First-principles data

At the r²SCAN level, IrAl3 in P63/mmc shows an atomic volume of 15.3 A^3/atom.

According to GGA-PBEsol, MgNi2Ga in Fm-3m (compare: mixture) has a volume calculated with the PBEsol functional of 12.45 A^3/atom and an E_f (PBEsol) of -0.333 eV atom⁻¹.

According to DD-r2SCANH with spin-orbit coupling, lithium antimonate in Pnna has a calculated band gap Eg of 5.76 eV.

At the r²SCAN level, Ti2IrBe in F-43m shows an atomic volume of 13.6 A^3/atom.